Computed values

| Compound | System | Theory | Remark | Result |
|---|---|---|---|---|
| am-Ga2O3 | O atom (bonded to 3 Ga; 2.91 Å from the defect) at an O vacancy (charge 0; the missing O was bonded to 3 Ga; nearest metals Ga at 1.6 Å, Ga at 1.7 Å, Ga at 1.8 Å, Ga at 3.2 Å and Ga at 3.4 Å) | HSE06 on r2SCAN geometries | such values missed their lab check; a learned potential made the glass | quadrupole coupling C_Q of ¹⁷O 5.81 MHz |
| amorphous gallium zinc oxide with an atomic Ga:Zn ratio of 1:1 | O atom (bonded to 2 Ga and 1 Zn at 1.81 to 1.95 Å) (the higher in coupling of 2 such), defect-free quenched configuration #7 | DFT-r2SCAN | such values missed their lab check; a learned potential made the glass | quadrupole coupling C_Q of ¹⁷O 5.21 MHz; field-gradient asymmetry η 0.18 |
| amorphous 2:1:2 indium-gallium-zinc oxide | O atom (bonded to 2 In, 1 Ga and 1 Zn at 1.90 to 2.19 Å), defect-free quenched configuration #6 | DFT-r2SCAN | such values missed their lab check; a learned potential made the glass | quadrupole coupling C_Q of ¹⁷O -1.24 MHz; field-gradient asymmetry η 0.85 |
| amorphous indium gallium oxide with an atomic In:Ga ratio of 3:1 | O atom (bonded to 3 In and 1 Ga; 2.69 Å from the defect) at interstitial H (charge -1; as a hydroxyl; nearest metals In at 2.5 Å, Ga at 2.7 Å, In at 2.8 Å, In at 2.8 Å and In at 3.1 Å) | DFT-r2SCAN | such values missed their lab check; a learned potential made the glass; metals trap two of the electrons, and in HSE06 such forms are almost never as stable as charge +1 | quadrupole coupling C_Q of ¹⁷O 2.72 MHz; field-gradient asymmetry η 0.45 |
| amorphous In-Ga oxide (In:Ga = 2:1) | O atom (bonded to 4 In; 3.98 Å from the defect) at an O vacancy (charge 0; the missing O was bonded to 4 In; nearest metals In at 1.8 Å, In at 1.9 Å, In at 2.4 Å, In at 2.5 Å and Ga at 3.5 Å) | LAK on r2SCAN geometries | such values missed their lab check; a learned potential made the glass | quadrupole coupling C_Q of ¹⁷O 2.18 MHz |
| amorphous indium gallium oxide with an atomic In:Ga ratio of 1:5 | O atom (bonded to 3 Ga; 3.30 Å from the defect) at an O vacancy (charge +2; the missing O was bonded to 3 Ga; nearest metals Ga at 1.8 Å, Ga at 2.0 Å, Ga at 2.3 Å, Ga at 2.5 Å and Ga at 3.2 Å) | HSE06 on r2SCAN geometries | such values missed their lab check; a learned potential made the glass; includes a lasting rearrangement of the glass | quadrupole coupling C_Q of ¹⁷O 6.88 MHz |
| amorphous In-Ga-Zn oxide (In:Ga:Zn = 2:3:1) | O atom (bonded to 1 In and 2 Ga at 1.87 to 2.14 Å), defect-free, quenched sample 5 | HSE06 on r2SCAN geometries | such values missed their lab check; a learned potential made the glass | quadrupole coupling C_Q of ¹⁷O 5.11 MHz |
| amorphous indium zinc oxide with an atomic In:Zn ratio of 1:5 | O atom (of a hydroxyl; neighbours Zn at 1.96 Å (which has 4 O), Zn at 2.00 Å (4 O), Zn at 2.21 Å (5 O); H at 0.976 Å; 0.98 Å from the defect) at interstitial H (charge -1; as a hydroxyl; nearest metals Zn at 2.3 Å, Zn at 2.5 Å, Zn at 2.5 Å, Zn at 2.5 Å and In at 2.8 Å) | LAK on r2SCAN geometries | such values missed their lab check; a learned potential made the glass; it may ionize in a larger cell; metals trap two of the electrons, and in HSE06 such forms are almost never as stable as charge +1; includes a lasting rearrangement of the glass | quadrupole coupling C_Q of ¹⁷O -5.89 MHz; field-gradient asymmetry η 0.62 |
| amorphous indium zinc oxide with an atomic In:Zn ratio of 2:1 | O atom (bonded to 2 In and 1 Zn; 3.46 Å from the defect) at an O vacancy (charge +2; the missing O was bonded to 4 In; nearest metals In at 2.4 Å, In at 2.5 Å, In at 2.5 Å, In at 2.7 Å and Zn at 3.5 Å) | DFT-r2SCAN | such values missed their lab check; a learned potential made the glass | quadrupole coupling C_Q of ¹⁷O 5.26 MHz; field-gradient asymmetry η 0.64 |
| amorphous 10:1:1 indium-gallium-zinc oxide | O atom (bonded to 3 In and 1 Ga; to 2 In and 1 Ga without the defect; 2.91 Å from the defect) at an O vacancy (charge +2; the missing O was bonded to 4 In; nearest metals In at 2.0 Å, In at 2.2 Å, In at 2.3 Å, In at 2.3 Å and Ga at 3.4 Å) | HSE06 on r2SCAN geometries | such values missed their lab check; a learned potential made the glass | quadrupole coupling C_Q of ¹⁷O -4.03 MHz |
| amorphous Ga-Zn oxide (Ga:Zn = 2:1) | O atom (bonded to 1 Ga and 2 Zn; 3.78 Å from the defect) at an O vacancy (charge 0; the missing O was bonded to 2 Ga and 1 Zn; nearest metals Ga at 1.5 Å, Ga at 1.6 Å, Zn at 3.3 Å, Ga at 3.3 Å and Ga at 3.5 Å) | LAK on r2SCAN geometries | such values missed their lab check; a learned potential made the glass; the sign means little, as η is near 1 | quadrupole coupling C_Q of ¹⁷O -4.09 MHz |
| amorphous 2:1:3 indium-gallium-zinc oxide | O atom (bonded to 1 In and 2 Zn at 1.91 to 2.02 Å), defect-free quenched configuration #5 | HSE06 on r2SCAN geometries | such values missed their lab check; a learned potential made the glass | quadrupole coupling C_Q of ¹⁷O 5.06 MHz |
| amorphous indium zinc oxide with an atomic In:Zn ratio of 5:1 | O atom (bonded to 4 In; 3.00 Å from the defect) at an O vacancy holding one H (charge -1; as H on metal; the missing O was bonded to 3 In; nearest metals In at 1.9 Å, In at 2.0 Å, In at 3.4 Å, In at 3.5 Å and Zn at 3.5 Å) | HSE06 on r2SCAN geometries | such values missed their lab check; a learned potential made the glass; it may ionize in a larger cell; metals trap two of the electrons, and in HSE06 such forms are almost never as stable as charge +1 | quadrupole coupling C_Q of ¹⁷O -2.74 MHz |
| amorphous In-Zn oxide (In:Zn = 1:1) | O atom (bonded to 2 In and 2 Zn; 3.21 Å from the defect) at an O vacancy (charge +2; the missing O was bonded to 4 In; nearest metals In at 2.6 Å, In at 2.7 Å, In at 2.7 Å, In at 2.8 Å and Zn at 3.4 Å) | LAK on r2SCAN geometries | such values missed their lab check; a learned potential made the glass; includes a lasting rearrangement of the glass | quadrupole coupling C_Q of ¹⁷O -2.29 MHz |
| amorphous gallium zinc oxide with an atomic Ga:Zn ratio of 5:1 | O atom (bonded to 3 Ga; 3.75 Å from the defect) at an O vacancy (charge 0; the missing O was bonded to 3 Ga; nearest metals Ga at 1.5 Å, Ga at 1.7 Å, Ga at 2.9 Å, Ga at 3.0 Å and Zn at 3.5 Å) | DFT-r2SCAN | such values missed their lab check; a learned potential made the glass | quadrupole coupling C_Q of ¹⁷O 6.32 MHz; field-gradient asymmetry η 0.32 |
| InGaZnO4 (amorphous, low density, 5.24 g/cm³) | O atom (neighbours Ga at 1.75 Å (which has 4 O), Zn at 1.90 Å (4 O), In at 2.16 Å (4 O); 3.3 Å from the defect) at an O vacancy with one H 2.5 Å away (charge -1; as H on metal; the missing O was bonded to 2 In and 2 Zn; the metals nearest to the vacant site are In at 1.7 Å, Zn at 1.8 Å, In at 2.1 Å, Zn at 2.3 Å and Ga at 3.4 Å) | LAK on r2SCAN geometries | such values missed their lab check; a learned potential made the glass; it may ionize in a larger cell; metals trap two of the electrons, and in HSE06 such forms are almost never as stable as charge +1 | quadrupole coupling C_Q of ¹⁷O 4.29 MHz; field-gradient asymmetry η 0.60 |
| amorphous In-Ga-Zn oxide (In:Ga:Zn = 1:1:4) | O atom (bonded to 1 In, 1 Ga and 1 Zn; to 1 In, 2 Ga and 1 Zn without the defect; 2.76 Å from the defect) at an O vacancy (charge +2; the missing O was bonded to 1 In and 2 Zn; nearest metals Zn at 1.9 Å, Zn at 2.2 Å, Zn at 2.6 Å, In at 3.0 Å and In at 3.4 Å) | LAK on r2SCAN geometries | such values missed their lab check; a learned potential made the glass | quadrupole coupling C_Q of ¹⁷O 4.49 MHz |
| amorphous In-Ga-Zn oxide (In:Ga:Zn = 1:4:1) | O atom (bonded to 1 In, 1 Ga and 1 Zn; 1.77 Å from the defect) at interstitial H (charge -1; as a hydroxyl; nearest metals Ga at 2.3 Å, Zn at 2.6 Å, Ga at 2.6 Å, In at 2.8 Å and Zn at 2.9 Å) | DFT-r2SCAN | such values missed their lab check; a learned potential made the glass; metals trap two of the electrons, and in HSE06 such forms are almost never as stable as charge +1; includes a lasting rearrangement of the glass | quadrupole coupling C_Q of ¹⁷O -3.43 MHz; field-gradient asymmetry η 0.81 |
| amorphous 5:1:6 indium-gallium-zinc oxide | O atom (bonded to 2 In and 2 Zn; 2.67 Å from the defect) at interstitial H (charge -1; as H on metal; nearest metals Zn at 1.6 Å, In at 2.0 Å, Zn at 2.4 Å, Zn at 2.6 Å and Zn at 3.2 Å) | LAK on r2SCAN geometries | such values missed their lab check; a learned potential made the glass; usually not the lowest form at this charge; includes a lasting rearrangement of the glass | quadrupole coupling C_Q of ¹⁷O 1.66 MHz |
| amorphous gallium zinc oxide with an atomic Ga:Zn ratio of 1:5 | O atom (neighbours Ga at 1.85 Å (which has 4 O), Zn at 1.93 Å (4 O), Zn at 2.08 Å (4 O); 2.67 Å from the defect) at interstitial H (charge -1; as H on metal; nearest metals Zn at 1.6 Å, Zn at 1.7 Å, Zn at 2.8 Å, Zn at 3.1 Å and Zn at 3.2 Å) | DFT-r2SCAN | such values missed their lab check; a learned potential made the glass; usually not the lowest form at this charge; includes a lasting rearrangement of the glass | quadrupole coupling C_Q of ¹⁷O 5.43 MHz; field-gradient asymmetry η 0.72 |
| amorphous In-Ga oxide (In:Ga = 1:2) | O atom (bonded to 1 In and 2 Ga; 3.00 Å from the defect) at interstitial H (charge +1; as a hydroxyl; nearest metals Ga at 2.3 Å, Ga at 2.4 Å, In at 2.5 Å, Ga at 3.0 Å and In at 3.0 Å) | HSE06 on r2SCAN geometries | such values missed their lab check; a learned potential made the glass | quadrupole coupling C_Q of ¹⁷O 5.14 MHz |
| amorphous 3:2:1 indium-gallium-zinc oxide | O atom (bonded to 3 In; to 4 In without the defect; 3.61 Å from the defect) at interstitial H (charge -1; as a hydroxyl; nearest metals In at 2.5 Å, In at 2.6 Å, Ga at 2.6 Å, In at 2.6 Å and In at 2.8 Å) | DFT-r2SCAN | such values missed their lab check; a learned potential made the glass; it may ionize in a larger cell; metals trap two of the electrons, and in HSE06 such forms are almost never as stable as charge +1 | quadrupole coupling C_Q of ¹⁷O 3.91 MHz; field-gradient asymmetry η 0.89 |
| amorphous 4:1:1 indium-gallium-zinc oxide | O atom (bonded to 4 In; 2.76 Å from the defect) at two interstitial H from a split H2 (charge 0; as one H on metal and a hydroxyl; the metals nearest to either H are In at 1.8 Å, In at 2.6 Å, In at 2.6 Å, In at 2.6 Å and In at 2.7 Å) | LAK on r2SCAN geometries | such values missed their lab check; a learned potential made the glass; the sign means little, as η is near 1 | quadrupole coupling C_Q of ¹⁷O -3.41 MHz |
| amorphous indium zinc oxide with an atomic In:Zn ratio of 1:2 | O atom (bonded to 2 In and 2 Zn; 3.56 Å from the defect) at an O vacancy holding one H (charge -1; as H on metal; the missing O was bonded to 4 Zn; nearest metals Zn at 1.7 Å, Zn at 1.8 Å, Zn at 2.3 Å, Zn at 3.2 Å and Zn at 3.4 Å) | DFT-r2SCAN | such values missed their lab check; a learned potential made the glass; it may ionize in a larger cell; metals trap two of the electrons, and in HSE06 such forms are almost never as stable as charge +1; includes a lasting rearrangement of the glass | quadrupole coupling C_Q of ¹⁷O 2.03 MHz; field-gradient asymmetry η 0.37 |
| amorphous 1:2:1 indium-gallium-zinc oxide | O atom (bonded to 1 Ga and 3 Zn; 3.46 Å from the defect) at an O vacancy (charge 0; the missing O was bonded to 2 Ga and 2 Zn; nearest metals Ga at 1.3 Å, Zn at 1.8 Å, Zn at 2.0 Å, Ga at 2.4 Å and Ga at 3.2 Å) | HSE06 on r2SCAN geometries | such values missed their lab check; a learned potential made the glass; includes a lasting rearrangement of the glass | quadrupole coupling C_Q of ¹⁷O 2.61 MHz |
| amorphous 1:3:6 indium-gallium-zinc oxide | O atom (bonded to 1 Ga and 3 Zn; 3.39 Å from the defect) at an O vacancy holding one H (charge +1; as H on metal; the missing O was bonded to 4 Zn; nearest metals Zn at 2.0 Å, Zn at 2.0 Å, Zn at 2.9 Å, Zn at 2.9 Å and Zn at 3.3 Å) | LAK on r2SCAN geometries | such values missed their lab check; a learned potential made the glass | quadrupole coupling C_Q of ¹⁷O 2.98 MHz |
| amorphous indium gallium oxide with an atomic In:Ga ratio of 1:1 | O atom (bonded to 1 In and 2 Ga; 2.55 Å from the defect) at an O vacancy with one H 3.2 Å away (charge -1; as H on metal; the missing O was bonded to 3 In and 1 Ga; the metals nearest to the vacant site are Ga at 1.7 Å, In at 1.8 Å, In at 2.5 Å, Ga at 3.6 Å and Ga at 3.7 Å) | DFT-r2SCAN | such values missed their lab check; a learned potential made the glass; metals trap two of the electrons, and in HSE06 such forms are almost never as stable as charge +1 | quadrupole coupling C_Q of ¹⁷O 4.52 MHz; field-gradient asymmetry η 0.84 |